Simulation summary

rhombohedral Sc2AsTe [R-3m, No. 166] / r2SCAN meta-GGA / Sc-3d N(EF) per eV per Sc atom: 0.82 / As-4s N(EF) per eV per As atom: 0.004 / As-4p N(EF) per eV per As atom: 0.053 / Te-5s N(EF) per eV per Te atom: 0.004 / Te-5p N(EF) per eV per Te atom: 0.078
1T-Nb2CS2 [P-3m1] / r2SCAN+rVV10 / Nb-4d N(EF) per eV per Nb atom: 0.39 / C-2p N(EF) per eV per C atom: 0.13 / S-3p N(EF) per eV per S atom: 0.25
Gd5Ru2 [C2/c] / r2SCAN meta-GGA / Gd-5d N(EF) per eV per Gd atom: 0.71 / Gd-4f N(EF) per eV per Gd atom: 0.019 / Ru-4d N(EF) per eV per Ru atom: 0.36
monoclinic Sc4Te4Se [C2/m, No. 12] / r2SCAN+rVV10 / Sc-3d N(EF) per eV per Sc atom: 0.84 / Te-5s N(EF) per eV per Te atom: 0.003 / Te-5p N(EF) per eV per Te atom: 0.085 / Se-4p N(EF) per eV per Se atom: 0.028